the gas-phase dissociative ionization e⁻ + BCl3(PMe3) → BCl3⁺ + PMe3 + 2 e⁻ was studied in PBE0-D3(BJ)//ωB97X-D3(BJ) (remark: not checked against measurements), where its thermochemical threshold Eth(0 K) equals 12.64 eV.
Within B2GP-PLYP-D3(BJ)//ωB97X-D3(BJ), electron-impact ion-pair formation from gas-phase CH₂FI giving CH₂I⁺ and F⁻ (remark: not checked against measurements) is found to have a thermochemical threshold Eth(0 K) of 9.47 eV.
Within CCSD(T)//ωB97X-D3(BJ), gas-phase negative ion formation via e⁻ + ZrCl₂Br → ZrClBr⁻ + Cl (remark: not checked against measurements; a ground state's spin is unsure) is found to have a thermochemical threshold Eth(0 K) of 3.64 eV.
the gas-phase dissociative ionization e⁻ + SeMeCl → SeMe + Cl⁺ + 2 e⁻ was studied in r²SCAN-D4//ωB97X-D3(BJ) (remark: not checked against measurements), where its thermochemical threshold Eth(0 K) equals 15.67 eV.
the gas-phase dissociative ionization e⁻ + BF3(NHMe2) → BF2(NHMe2)⁺ + F + 2 e⁻ was studied in ωB97M-V//ωB97X-D3(BJ) (remark: not checked against measurements), where its thermochemical threshold Eth(0 K) equals 12.26 eV.
Within B2GP-PLYP-D3(BJ)//ωB97X-D3(BJ), the gas-phase ion-pair formation e⁻ + InH(NEt2) → In(NEt2)⁺ + H⁻ + e⁻ (remark: not checked against measurements) is found to have a thermochemical threshold Eth(0 K) of 7.13 eV.
Within r²SCAN-D4//ωB97X-D3(BJ), the gas-phase dissociative ionization e⁻ + LaCl2Br → LaCl2 + Br⁺ + 2 e⁻ (remark: not checked against measurements) is found to have a thermochemical threshold Eth(0 K) of 16.47 eV.
Within PBE0-D3(BJ)//ωB97X-D3(BJ), the gas-phase dissociative electron attachment e⁻ + MoO2F → MoOF⁻ + O (remark: not checked against measurements) is found to have a thermochemical threshold Eth(0 K) of 4.92 eV.
Within CCSD(T)//ωB97X-D3(BJ), the gas-phase ion-pair formation e⁻ + MoO(Me-amd) → Mo(Me-amd)⁺ + O⁻ + e⁻ (Me-amd: N,N'-dimethylacetamidinato) (remark: not checked against measurements; some of this molecule's thresholds have a large triples correction) is found to have a thermochemical threshold Eth(0 K) of 11.16 eV.
the GeBr₃ + Br⁻ channel of DEA to gaseous GeBr₄ was studied in PBE0-D3(BJ)//ωB97X-D3(BJ) (remark: not checked against measurements), where its thermochemical threshold Eth(0 K) equals -0.24 eV.
the gas-phase dissociative ionization e⁻ + Mo(NtBu)2Br → Mo(NtBu)Br⁺ + NtBu + 2 e⁻ was studied in r²SCAN-D4//ωB97X-D3(BJ) (remark: not checked against measurements), where its thermochemical threshold Eth(0 K) equals 11.63 eV.
Within CCSD(T)//ωB97X-D3(BJ), dissociative ionization of gaseous Mg(SiH₃)Cl by electron impact to give MgCl + SiH₃⁺ + 2 e⁻ (remark: not checked against measurements) is found to have a thermochemical threshold Eth(0 K) of 10.65 eV.